Computed values

| Crystal | Case | Theory | Remark | Result |
|---|---|---|---|---|
| bare amorphous InGaZnO₄ substrate | surface Zn atom (bonded to 3 O, and to N of the adsorbate; 1.6 Å below the adsorbate-free surface's top heavy atom) beside reacted SiH(NMe2)3 (split into C6H18N3Si (on O and Zn) and H (on Ga)), surface concentration Γ = 0.86 nm⁻² | r2SCAN on r2SCAN+rVV10 geometries | one small patch, and a learned potential made the glass; other products may be lower | Bader charge of Zn (ground state) 1.28 e; Bader charge of Zn (with the core hole, counting its charge) 1.85 e |
| B4 ZnO | Mg_Zn-Na_Zn associate, net charge -1 e | r²SCAN | - | Bader charge of Zn (one atom 4.0 Å from the defect's centre) 1.27 e; Bader charge of Zn (one atom 4.3 Å from the defect's centre) 1.27 e; Bader charge of O (one atom 4.6 Å from the defect's centre) -1.28 e; Bader charge of Zn (mean over 2 atoms 4.6 Å from the defect's centre) 1.27 e |